crystal, space group, system, method, remark, result
Ti6SnSb2, -, "(10-10) thin film, roughly 12 angstroms thick, using the ordered phase's crystallographic axes, outermost titanium atoms replaced by tantalum", SG4, -, work function 4.07 eV
SrCa2YPt, P4/mmm, "V_Y^{0} defect, 30-atom cell, chemical potentials of the pure elements", PBEsol, -, formation energy 1.53 eV
SnGe11, C222, "Ga_Sn defect, 1/4 substitution", GFN1-xTB (tight binding), -, density of states within about 0.4 eV of the Fermi level 0.121 states/eV per atom
Mg3GaSn4, Pmmm, "Zn_Ga defect, 1/4 substitution", r²SCAN, "doubtful: the k-mesh, or the interpolation on it, may be too coarse", lattice constant a 4.297 Å; lattice constant b 4.401 Å; lattice constant c 9.812 Å; mean distance from the doped site to its 12 nearest neighbours 3.172 Å
RbEuAsS3, P2_1/c, "V_Eu^{0} defect, 24 atoms per supercell", PBEsol, -, mean outward shift of the defect site's first shell of neighbours 0.136 Å; largest shift of a host atom 0.473 Å
CdSnAs2, P-4m2, "V_Cd^{0} defect, 32 atoms per supercell", HSE06, "doubtful: the moment doesn't fit the electron count, so bands are partly filled on this k-mesh", calculated gap between filled and empty levels 0.000 eV; net spin moment of the cell 0.750 μB; largest spin moment on one atom 0.052 μB
monoclinic LaTaO4, -, "Cd_La defect, 1/4 substitution", optPBE-vdW, -, calculated widest gap near the Fermi level 3.514 eV; calculated gap between filled and empty levels 0.000 eV
BaNiSi, -, "(001) thin film, roughly 8 angstroms thick, using the ordered phase's crystallographic axes, outermost silicon atoms replaced by lead", HSE06, -, calculated band gap 0.00 eV
HfPd4Zn5, P4/mmm, -, HSE06, -, density of states within about 0.2 eV of the Fermi level 0.296 states/eV per atom
Ti4Co7Si6, Im-3m, "V_Si^{0} defect, 34 atoms per supercell", HSE12s, -, density of states within about 0.4 eV of the Fermi level 0.298 states/eV per atom
Al7P3As4, R3m, "As_Al^{0} defect (site 1 of 7), 42-atom cell, chemical potentials of the pure elements", LDA, doubtful: it includes the strain energy of another functional's geometry, formation energy 2.50 eV
Ta4ReMo2Ir, Pmmm, -, LDA, -, formation energy -0.37 eV per atom